{"formula": "La5YIn6", "sg": "Immm", "xc": "HSE", "density of electronic states g(E) within roughly 0.4 eV on either side of the Fermi level [states/eV per atom]": 0.454}
{"formula": "FeAl6", "sg": "Cmcm, orthorhombic", "case": "Al-site Sn (site 1 of 3), 1 in 24", "xc": "HISS", "density of electronic states g(E) within roughly 0.4 eV on either side of the Fermi level [states/eV per atom]": 0.230}
{"formula": "ordered W0.75Mo0.25O2", "sg": "Cm, monoclinic", "case": "neutral W monovacancy (site 1 of 3), 36-atom cell", "xc": "r2SCAN+rVV10", "density of electronic states g(E) within roughly 0.4 eV on either side of the Fermi level [states/eV per atom]": 0.239}
{"formula": "Ti5As3", "sg": "P6_3/mcm, hexagonal", "case": "neutral Ti monovacancy (5-fold site), 32-atom cell", "xc": "GGA-PBEsol", "density of electronic states g(E) within roughly 0.4 eV on either side of the Fermi level [states/eV per atom]": 0.811}
{"formula": "NbAl8", "sg": "R3m", "case": "far pair", "xc": "LAK", "density of electronic states g(E) within roughly 0.4 eV on either side of the Fermi level [states/eV per atom]": 0.380}
{"formula": "ZrTi2Fe3", "sg": "P4/mmm, tetragonal", "case": "neutral Ti monovacancy, 54-atom cell", "xc": "r2SCAN+rVV10", "remark": "doubtful", "density of electronic states g(E) within roughly 0.4 eV on either side of the Fermi level [states/eV per atom]": 0.335}
{"formula": "Hf4ZnN3", "sg": "P6_3/mmc, hexagonal", "case": "N-site F (site 2 of 2), 1 in 18", "xc": "N12", "density of electronic states g(E) within roughly 0.4 eV on either side of the Fermi level [states/eV per atom]": 0.363}
{"formula": "NiB", "sg": "Cmcm", "case": "O substituting for B, 25% O", "xc": "rMS-RPBEl", "density of electronic states g(E) within roughly 0.4 eV on either side of the Fermi level [states/eV per atom]": 0.483}
{"formula": "Cr15Sb", "sg": "I41/amd", "case": "far pair", "xc": "DFT-LDA", "density of electronic states g(E) within roughly 0.4 eV on either side of the Fermi level [states/eV per atom]": 0.951}
{"formula": "PtCu3", "sg": "Pm-3m, cubic", "xc": "OFR2", "density of electronic states g(E) within roughly 0.4 eV on either side of the Fermi level [states/eV per atom]": 0.508}
{"formula": "YNiP", "sg": "P63/mmc", "case": "neutral P vacancy, 36-atom cell", "xc": "r²SCAN", "density of electronic states g(E) within roughly 0.4 eV on either side of the Fermi level [states/eV per atom]": 0.448}
{"formula": "Ta2GaC MAX phase", "case": "Ga-site Sn, 1 in 8", "xc": "optB88-vdW", "density of electronic states g(E) within roughly 0.4 eV on either side of the Fermi level [states/eV per atom]": 0.381}